First-principles data

According to GW (G0W0 from PBE), B2PSb [P-4m2] (+1.12% shear strain between [110] and [001]) has a calculated bandgap of 1.1 eV.
According to r2SCAN, Rb₅CuSb₂ [R3̄m, no. 166] has a volume per atom of 40 Å³/atom.
According to LDA, CdI2-type zirconium ditelluride (+3% uniaxial deformation along [112̄0]) has a N(E) within ~0.2 eV of EF of 0.305 states/eV per atom, an average electron speed at the Fermi level of 4.112 10⁵ m/s, a strain energy per atom of 5.587 meV per atom and a uniaxial stress (+ tensile, − compressive) of 2.075 GPa.
According to r2SCAN, Pd₃Nb₂O₈ [P1̄, no. 2] has a volume per atom of 13 Å³/atom.
At the HSE12 level, Sc3AlO [P63/mmc] (remark: without LO-TO splitting) shows a top zone-centre optical mode of 590 cm^-1.
At the PET-OMat-S (machine-learned potential) level, MgPt₂In [P4/mmm, no. 123] shows a second-order elastic constant C44 of 62.87 GPa, a Voigt-Reuss-Hill Poisson ratio ν_VRH of 0.332, a longitudinal sound velocity vl (polycrystalline) of 3.953 km/s, an aggregate shear-wave velocity VS of 1.984 km/s and a θD^el of 257.8 K.
According to SCAN, TlCdRhCl₆ [P312, no. 149] (remark: doubtful: it includes the strain energy of another functional's geometry) has a formation energy per atom of -1.1 eV/atom.
According to vdW-DF-cx, CrCu3 [Fm-3m] (remark: not the ground state) has a net magnetization of 0.9 μB/atom.
According to r2SCAN, Mg₄S₃O₅ [R3, no. 146] has a static dielectric constant κ of 18.
At the GW (G0W0 from r2SCAN) level, CaBr₃ [P1̄, no. 2] shows a calculated direct gap Eg,dir of 4.252 eV.
According to r2SCAN, In4P3Sb [Pmm2] has a volume per atom of 28 Å³/atom.
At the PBEsol level, BaFeRuO₆ [P312, no. 149] (remark: doubtful) shows a bulk modulus of 103 GPa.